Calculated properties

With r²SCAN, we obtain for the (01-15) rhombohedral Lu-Fe-Al compound Lu2FeAl3 surface [R-3m] a work function of 3.72 eV.

With r²SCAN, we obtain for the (101) tetragonal WSi2 surface a work function of 5.12 eV. When WSi2 (I4/mmm) is measured, the work function is 4.7 eV (300 K).

Calculations on the (0001) surface of CeAlSi2 [P-3m1] with r²SCAN yield a work function of 4.34 eV.

With r²SCAN, we obtain for the (312) tetragonal Fe-Be compound Fe2Be surface [I4/mcm] a work function of 4.49 eV.

Calculations on the (010) surface plane of triclinic chromium oxide (Cr6O11) [P-1] with r²SCAN yield a work function of 5.38 eV.

Calculations on the (105) surface plane of tetragonal thorium ruthenium silicide (ThRu2Si2) [I4/mmm] with r²SCAN yield a work function of 3.63 eV.

Calculations on the (112) surface plane of tetragonal titanium gallium nitride (Ti6Ga2N) [P4/mmm] with r²SCAN yield a work function of 4.37 eV.

Calculations on the (110) cubic Fe-Al compound Fe3Al surface [Fm-3m] with r²SCAN yield a work function of 4.75 eV.

With r²SCAN, we obtain for the (001) ThCr2Si2-type ScCo2Si2 surface (treated as non-magnetic) a work function of 3.26 eV.

Calculations on the (112) surface of ReRh2Pt2 [C2/m] with r²SCAN yield a work function of 5.33 eV.

Calculations on the (10-11) trigonal Ni-Rh compound Ni2Rh7 surface [P-31m] with r²SCAN yield a work function of 4.73 eV.

With r²SCAN, we obtain for the (20-1) monoclinic Fe-Sn compound Fe3Sn4 surface [C2/m] a work function of 4.29 eV.

With r²SCAN, we obtain for the (10-11) hexagonal Tm-Mn-Sn compound TmMn6Sn6 surface [P6/mmm] a work function of 4.36 eV.

With r²SCAN, we obtain for the (011) orthorhombic Rb-Zn-Sn compound RbZnSn3 surface [Cmcm] a work function of 3.48 eV.

Calculations on the (111) surface plane of orthorhombic tantalum iron boride (TaFeB3) [Cmcm] with r²SCAN yield a work function of 4.53 eV.

Calculations on the (10-10) hexagonal Ho2CTe surface [P63/mmc] with r2SCAN+rVV10 yield a work function of 3.97 eV.

With r²SCAN, we obtain for the (100) surface of Mn2CoSi [I-4m2] a work function of 4.46 eV.

With r²SCAN, we obtain for the (101) surface of Mg2Pt4Si3 [Cmce] a work function of 4.63 eV.

With r²SCAN, we obtain for the (0001) surface of Ca2Ni7 [R-3m] a work function of 2.74 eV.

With r2SCAN+rVV10, we obtain for the (110) surface of Sn3Se4 [Cmmm] a work function of 4.47 eV.

Calculations on the (310) monoclinic Fe-Ni compound FeNi5 surface [C2/m] with r²SCAN yield a work function of 4.93 eV.

Calculations on the (331) surface plane of cubic cesium cobalt fluoride (Cs2CoF6) [Fm-3m] (treated as non-magnetic) with r²SCAN yield a work function of 7.07 eV.

Calculations on the (111) surface plane of cubic niobium iron boride (Nb3Fe20B6) [Fm-3m] with r²SCAN yield a work function of 4.29 eV.

With r²SCAN, we obtain for the (210) surface of B2 RuGa [Pm-3m] a work function of 4.42 eV.